DD-PBE0 run on N on O's site in amorphous InGaZnO4 of low density (5.53 g/cm³), at an O site originally bonded to Ga at 1.88 Å, Zn at 1.99 Å, Ga at 2.02 Å, In at 2.31 Å (remark: a learned potential made the glass; not checked against measurements, and a related check on crystals missed; one site in one model) finished: transition level below conduction band (+1/-1) = 1.23 eV, transition level above valence band (+1/-1) = 2.39 eV